First-principles data

Task: estimate the r2SCAN+rVV10 result for a freestanding ZrO2 membrane with (001) faces and 3 cation layers, derived from the monoclinic P21/c polymorph (bare) (remark: not checked against measurements; it may have no barrier to the lower form; only metastable).
Answer: magnitude of the in-plane cation–anion polar displacement at the film center 0.039 Å and magnitude of the relative cation–anion displacement along the surface normal in the middle of the slab 0.006 Å

Task: estimate the ωB97M-V//PBE0-D3(BJ) result for the gas-phase reaction SiMe3Et → SiHMe3 + C2H4 (remark: not checked against measurements).
Answer: ΔH_rxn at 298 K 129.5 kJ/mol, Gibbs free energy change of the reaction at 298 K and 1 bar 86 kJ/mol, Gibbs free energy change of the reaction at 500 K and 1 bar 56 kJ/mol and Gibbs free energy change of the reaction at 700 K and 1 bar 26 kJ/mol

Task: estimate the LAK result for zirconium diphosphide (ZrP2) (space group Pnma, no. 62) (r2SCAN structure, axes b < a < c).
Answer: ballistic conductance per unit area across the (111) plane 0.153 ×10¹⁵ S/m²

Task: estimate the r2SCAN+rVV10 result for wurtzite-type GaN containing O at 12.5% of anion sites and charge-balancing cation vacancies at 4.17% of cation sites (stress-free, Ga46N42O6 cell, single domain).
Answer: e33 (clamped-ion) -0.81 C/m2, internal-relaxation part of the piezoelectric stress coefficient e33 1.62 C/m2 and frozen-ion elastic constant C33 447 GPa

Q: What does r2SCAN+rVV10 give for a gain peak (mostly the rock of CH3 bonded to C) in the infrared difference spectrum (after less before, reacting groups only, field normal to the surface, 20 cm-1 line width) of the step Si-H* + Hf(NEtMe)4 → Si-NEtMe* + HfH(NEtMe)3 on H-saturated Si(100)-2×1 (two H per dimer, one on each Si) (1.2 nm² cell) (remark: not checked against measurements; this method's intensities are noisy on Si and Ge, and weak ones by twofold or more; the product may have lower forms)?
A: The IR intensity gained per cell (single-line equivalent at equal height) is 26 km/mol.

Task: estimate the r2SCAN-D4/SMD//B3LYP-D4 with no outer waters result for the aqueous conversion of [CeF(H2O)7]³⁺ (square antiprismatic, singlet) to [CeF(H2O)6]³⁺ (pentagonal bipyramidal, singlet) (balanced by liquid water) (remark: not checked against measurements).
Answer: standard Gibbs energy difference (products − reactants) at 25 °C 19.3 kJ/mol

Q: What does LAK ΔSCF on r2SCAN geometries give for a Zn atom (neighbours O at 1.89, 1.92, 2.00 and 2.05 Å; nearest metal Ga at 2.99 Å) in low-density non-crystalline InGaZnO4 (mass density 4.75 g/cm³) (defect-free, quenched sample 5) (remark: not checked against measurements; a learned potential made the glass)?
A: The Zn 2p core-level binding energy shift relative to the Zn average in the defect-free film is -0.20 eV.

Q: What does r2SCAN+rVV10 give for MeNH2 adsorbed on amorphous Al2O3 with 7.2 OH per nm² (coverage 0.90 per nm², intact) (remark: one small patch, and a learned potential made the glass; the surface is metastable, as it has a lower form)?
A: The shortest N(adsorbate)-Al(surface) bond length is 2.03 Å, the largest C-N bond length change upon adsorption is 0.020 Å, the largest C-H bond length change upon adsorption is -0.009 Å and the largest N-H bond length change upon adsorption is 0.005 Å.